* interstitial H near the interface of amorphous Al2O3 on ZnO(11-20), 5.5 Å into ZnO from interface 1, bonded to 1 O in charge state +1 and to 3 Zn in charge state -1: HSE06 (remark: one site in one model; a metastable level; this method missed its lab check) E_T,vert(0→-1) − E_V(ZnO) 3.01 eV, reorganisation energy released in charge state -1 after vertical charge transition from 0 0.95 eV, E_T,vert(-1→0) − E_V(ZnO) 1.18 eV, reorganisation energy released in charge state 0 after vertical charge transition from -1 0.88 eV, 1D configuration coordinate offset ΔQ, charge states 0/-1 3.1 amu^½ Å